Q: What does ωB97M-V//ωB97X-D3(BJ) give for the gas-phase dissociation CoCp(CO)(thf)⁻ (in loosely held pieces) → Co(CO)(thf)⁻ (as loosely held pieces) + Cp (thf: tetrahydrofuran) (remark: not checked against measurements; spin-contaminated)?
A: The fragmentation energy at 0 K is 4.12 eV.

Task: estimate the ωB97M-V//ωB97X-D3(BJ) result for the gas-phase dissociation ScCp2(SiH3)⁻ → ScCp2 + SiH3⁻ (remark: not checked against measurements).
Answer: fragmentation energy at 0 K 1.78 eV